Calculated properties

DFT-r2SCAN gives a (100) slab of AlSi<sub>4</sub>C<sub>4</sub>N in #31 a surface energy per unit area of 3.04 J/m^2. DFT-r2SCAN predicts that a (0001) slab of Mo<sub>3</sub>ZrO<sub>8</sub> in #164 (remark: may be polar) has a surface energy per unit area of 1.92 J/m^2. r2SCAN+rVV10 predicts that a (10-11) slab of KXe<sub>34</sub>Cl in #187 has a surface energy per unit area of 0.08 J/m^2. DFT-r2SCAN gives the (010) surface of Ag4CuCd7In4Se15At in P1 a surface energy per unit area of 0.34 J/m^2. r2SCAN+rVV10 predicts that a (01-12) slab of Cr<sub>3</sub>Al<sub>4</sub>Cd<sub>2</sub>Te<sub>12</sub> in #164 has a surface energy per unit area of 0.52 J/m^2. DFT-r2SCAN gives the (130) surface of Sc2ZrO in Cmmm a surface energy per unit area of 1.54 J/m^2. DFT-r2SCAN predicts that the (111) surface of Sc3WRu4 in P4/mmm has a surface energy per unit area of 2.53 J/m^2. DFT-PBEsol gives a (321) slab of A15 V<sub>3</sub>Sb in #223 a surface energy per unit area of 2.45 J/m^2. DFT-r2SCAN gives a (0001) slab of lithium iron(III) oxide (LiFeO<sub>2</sub>) in #186 (remark: may be polar) a surface energy per unit area of 1.05 J/m^2. DFT-r2SCAN predicts that a (100) slab of Ti<sub>2</sub>Sc<sub>2</sub>O<sub>7</sub> in #227 (remark: perhaps lowered by a distortion) has a surface energy per unit area of 1.25 J/m^2. DFT-r2SCAN predicts that the (211) surface of Rh2MnSi in Fm-3m has a surface energy per unit area of 1.96 J/m^2. r2SCAN+rVV10 gives the (105) surface of HgTlIn2P4 in I-42m a surface energy per unit area of 0.57 J/m^2. DFT-r2SCAN predicts that a (110) slab of Zn<sub>4</sub>Po<sub>3</sub>Se in #121 has a surface energy per unit area of 0.26 J/m^2. DFT-r2SCAN gives a (10-10) slab of V<sub>5</sub>Ge<sub>3</sub> in #193 a surface energy per unit area of 2.00 J/m^2. r2SCAN+rVV10 predicts that a (10-10) slab of Nb<sub>5</sub>Ge<sub>3</sub>C in #193 has a surface energy per unit area of 2.39 J/m^2. r2SCAN+U gives the (11-3) surface of Ca7Mg2N6 in C2/m a surface energy per unit area of 0.88 J/m^2. DFT-r2SCAN gives the (112) surface of YMn2B2C in I4/mmm a surface energy per unit area of 1.54 J/m^2. DFT-r2SCAN gives a (221) slab of Pt<sub>3</sub>La in #221 a surface energy per unit area of 0.99 J/m^2. DFT-r2SCAN gives a (001) slab of CuGe<sub>12</sub>Si<sub>16</sub>P<sub>3</sub> in #1 (remark: may be polar) a surface energy per unit area of 1.09 J/m^2. r2SCAN+U+rVV10 gives a (201) slab of Ni<sub>3</sub>Ca<sub>2</sub>O<sub>8</sub> in #12 (ISPIN = 1) a surface energy per unit area of 1.75 J/m^2. DFT-r2SCAN gives a (0001) slab of Au<sub>3</sub>CuLu<sub>3</sub>CaSi<sub>4</sub> in #194 a surface energy per unit area of 1.55 J/m^2. DFT-r2SCAN predicts that the (010) surface of Ba2IrO4 in C2/c has a surface energy per unit area of 0.60 J/m^2. DFT-r2SCAN gives a (100) slab of Ru<sub>2</sub>Tm<sub>5</sub> in #15 a surface energy per unit area of 1.18 J/m^2. DFT-r2SCAN gives a (10-1) slab of Al<sub>2</sub>MnO<sub>5</sub> in #15 a surface energy per unit area of 1.44 J/m^2.